Si(110), with one H on each top Si atom, recoil ejection of H from the surface, kick along the outward normal to the H atom, which has 1 H-Si bond to the surface and is outermost, 1.25 nm² cell at 0 K by r2SCAN meta-GGA => initial length of the H–Si bond to the surface 1.49 Å, Bader effective charge of the struck hydrogen atom before momentum transfer -0.61 e